At the HSE06 on r²SCAN+rVV10 geometries level, a T-phase (P42/nmc) ZrO<sub>2</sub> (112) film with 7 layers of metal ions and vacuum on both sides (indexed on a 3.6 × 3.6 × 5.2 Å cell, bare) (remark: not checked against measurements; the k-mesh can miss a band edge) shows an electron affinity (from the bulk band edge, mean of both faces) of 2.17 eV.
According to r²SCAN+rVV10, a free-standing (001) film of 4 cation layers cut from antipolar orthorhombic (Pbca) HfO2 (indexed on a 10.0 × 5.2 × 5.0 Å cell, bare) (remark: not checked against measurements; the k-mesh can miss a band edge) has an electron affinity (from the bulk band edge, mean of both faces) of 1.84 eV.
According to one-shot HSE06 on r²SCAN+rVV10 orbitals and geometries, a T-phase (P42/nmc) Hf<sub>0.5</sub>Zr<sub>0.5</sub>O<sub>2</sub> (101) film with 5 layers of metal ions and vacuum on both sides (indexed on a 3.6 × 3.6 × 5.2 Å cell, Hf and Zr in alternate planes, with 4 × (O added as a peroxide) on each face per 45 Å² cell) (remark: not checked against measurements; it may have no barrier to the lower form; only metastable; the k-mesh can miss a band edge) has an electron affinity (from the bulk band edge, face with the higher vacuum level) of 2.95 eV and an electron affinity (from the bulk band edge, face with the lower vacuum level) of 2.49 eV.